Computed values

Task: estimate the PBEsol result for the Pd$_{2}$Sn$_{3}$(0001) surface (No. 194) (19.5 Å thick).
Answer: electronic density of states near the Fermi level (within about 0.2 eV) 0.437 states/eV per atom

Q: What does PBEsol give for the AsRuSb(110) surface (No. 14) (12.4 Å thick)?
A: The surface formation energy is 1.66 J/m^2.

Task: estimate the PBEsol result for neutral arsenic on the palladium site (10-fold site) in As$_{3}$Ca$_{2}$Pd$_{6}$ (No. 157) (33-atom cell, μ$_{i}$ = μ$_{i}$(pure element)).
Answer: formation enthalpy 0.41 eV

Task: estimate the HSE06 result for fluorine on the oxygen site in anti-ThCr2Si2-type BiLa$_{2}$O$_{2}$ (1-in-10 replacement).
Answer: electronic density of states near the Fermi level (within about 0.4 eV) 0.112 states/eV per atom

Q: What does LDA give for a neutral gold monovacancy in Au$_{2}$BaCaMg (No. 119) (25-atom cell, μ$_{i}$ = μ$_{i}$(pure element)) (remark: doubtful: it includes the strain energy of another functional's geometry)?
A: The formation enthalpy is 1.77 eV.

Q: What does HSE06 give for BaScAuTe3 (P21/m)?
A: The cell length a is 8.817 Å, the length of lattice vector b is 4.380 Å, the unit cell dimension c is 10.05 Å, the mass density is 6.776 g cm⁻³, the mean distance to the closest neighbouring atom is 2.956 Å and the cell angle beta (conventional cell) is 105.9 deg.

Q: What does PBEsol give for Ti3Ru (Fm-3m)?
A: The θ$_{D}$ from elastic constants is 347.1 K.

Task: estimate the MS-PBEl result for AgAu$_{4}$Nb (No. 123) (remark: doubtful: it includes the strain energy of another functional's geometry).
Answer: formation energy from the elements -0.13 eV per atom

Q: What does MACE-MPA-0 (machine-learned potential) give for Ni8N (Fm-3m)?
A: The frequency of the lowest Γ-point optical mode (negative values denote imaginary frequencies) is 111.0 1/cm.

Task: estimate the PBEsol result for the AsBaGePd$_{2}$(100) surface (No. 139) (4.4 Å thick).
Answer: surface formation energy 1.07 J/m^2

Task: estimate the rVV10 result for PdSnSe3 (P21/m).
Answer: volume 24.3 Å3/atom

Q: What does r2SCAN give for Ba$_{3}$HgP$_{4}$Zn (No. 8)?
A: The calculated energy band gap is 0.00 eV.

Q: What does HSE06 give for a (10-10)-oriented slab of C$_{2}$MoV (approximately 10 Å thick, with Ge on the outermost C sites)?
A: The electronic density of states near the Fermi level (within about 0.2 eV) is 0.524 states/eV per atom.

Q: What does HSE06 give for Ru substituting for Si in chalcopyrite MgSiP2 (I-42d) (1 in 10)?
A: The cell length a is 5.698 Å, the unit cell dimension c is 10.24 Å, the mean dopant–neighbour distance over the 4 closest atoms is 2.250 Å and the change in average atomic volume is 0.306 %.

Q: What does LDA give for aluminum on the cadmium site in ordered Cd$_{0.5}$Zn$_{0.5}$Te (No. 160) (1-in-7 replacement)?
A: The calculated maximum gap around the Fermi energy is 0.678 eV and the calculated occupied-unoccupied gap is 0.000 eV.

Task: estimate the r²SCAN+D3(BJ) result for HgAlSCl (P3m1).
Answer: cell length a 3.590 Å and unit cell dimension c 9.270 Å

Task: estimate the SevenNet-0 (machine-learned potential) result for Hf$_{3}$Ir$_{10}$Ta$_{3}$ (No. 10).
Answer: volume 16.1 Å3/atom

Q: What does r²SCAN+rVV10 give for the PS$_{4}$Sr(001) surface (No. 2) (14.9 Å thick)?
A: The calculated energy band gap is 2.55 eV.

Task: estimate the r2SCAN result for the NiTi$_{2}$W(110) surface (No. 123) (6.6 Å thick).
Answer: work function 4.48 eV

Q: What does TASK give for Ru2Co4PtGeSi4 (I4mm)?
A: The electronic density of states near the Fermi level (within about 0.4 eV) is 0.424 states/eV per atom, the spin polarization around the Fermi energy is -4.58 % and the largest local magnetic moment (spin contribution) is 0.977 μ_B.

Task: estimate the r2SCAN result for the Os$_{2}$Si$_{2}$Y(100) surface (No. 139) (6.2 Å thick).
Answer: work function 4.47 eV

Task: estimate the HSE06 result for scandium on the titanium site in NbTaTi (No. 156) (1-in-9 replacement).
Answer: electronic density of states near the Fermi level (within about 0.4 eV) 1.019 states/eV per atom

Task: estimate the HSEsol result for Ta2Au (Fmmm).
Answer: calculated energy band gap 0.00 eV

Q: What does MACE-MPA-0 (machine-learned potential) give for AgAuBr$_{2}$Cl$_{4}$Cs$_{2}$ (No. 69)?
A: The highest zone-center phonon frequency of the computed cell is 312.6 1/cm and the E$_{mix}$ (ref. Cs$_{2}$AgAuCl$_{6}$ and Cs$_{2}$AgAuBr$_{6}$, both I4/mmm) is 2.467 meV per atom.